First-principles data

Formula & Symmetry & Functional & Remark & E$_{f}$ [eV atom⁻¹] \\
\hline
Cu8PdPt & P4/m & optB88-vdW & doubtful: it includes the strain energy of another functional's geometry & -0.08 \\
ZrSi3Ge4 & R3m & optB88-vdW & doubtful: it includes the strain energy of another functional's geometry & 0.15 \\
HfPtSi & F$\bar{4}$3m, #216 & PBEsol & - & -1.05 \\
TiAlC$_{2}$ & P$\bar{6}$m2, #187 & r2SCAN & - & -0.15 \\
Ta$_{4}$ZnC$_{2}$P & P$\bar{6}$m2, #187 & MACE-MPA-0 (machine-learned potential) & - & -0.57 \\
LiSb$_{3}$O$_{4}$F$_{2}$ & Amm2, #38 & r2SCAN+D4 & doubtful: it includes the strain energy of another functional's geometry & -1.77 \\
NaScCdCl$_{6}$ & P3, #143 & r2SCAN+SOC & - & -1.86 \\
FeGeN$_{2}$ & P6$_{3}$/mmc, #194 & PET-OMat-S (machine-learned potential) & - & 0.26 \\